Computed values

rev-vdW-DF2 run on reaction ScI* + H* → Sc* + HI* on Sc/Si-terminated ScSi(010) (axes c < a < b) (remark: the saddle is mainly another motion than the bond's breaking) finished: breaking Sc-I bond distance at the TS = 4.32 angstrom, I–H distance in the transition state, forming bond = 1.75 angstrom, absolute value of the transition-state imaginary frequency, frozen slab = 279 cm^-1, net QTAIM charge on the adsorbate in the transition state = -0.07 e, zero-point energy correction to the forward activation energy = -0.06 eV